DFT results

MoSeTe (space group #11), nanosheet, 5-layer stack; PBE+D3(BJ); cleaving energy 0.56 J m⁻²
Ga2Al2GeO8 (space group #12); r2SCAN+D3(BJ) (remark: doubtful: it includes the strain energy of another functional's geometry); formation energy -2.53 eV/atom
CuAu-I-type Ga2AsSb, neutral Ga vacancy (V_Ga), 32-atom host supercell, chemical potentials taken from the elemental phases; PBE; energy of formation 2.26 eV
InGa3Se4 (space group P3m1), Al substituting for In, 1 in 4; HSE06@PBE; calculated largest eigenvalue gap in the neighborhood of the Fermi level 1.512 eV; calculated occupied-unoccupied gap 1.512 eV